DFT results

Lu2ZnO4 in C2/m, (311) surface, ending in ZnO (out of ZnO4) over 3 O (out of ZnO4) and 2 Lu / r2SCAN / perpendicular relaxation of the outermost zinc atoms away from the slab's central plane: -0.31 Å / perpendicular relaxation of the outermost oxygen atoms away from the slab's central plane: -0.09 Å